[r2SCAN on HSE06 geometries] wurtzite ZnO [P63mc], Ga on Zn's site next to a vacancy of Zn, charge 0, spin 1/2, about C1 symmetry, nucleus: Zn with 4 O at 1.93 to 2.00 Å, 2.0 Å from the atom with the most spin (remark: the isotropic part lacks core polarization): ⁶⁷Zn Fermi contact parameter a = -18.6 MHz, ⁶⁷Zn anisotropic hyperfine constant b (A∥ = a + 2b) = -2.07 MHz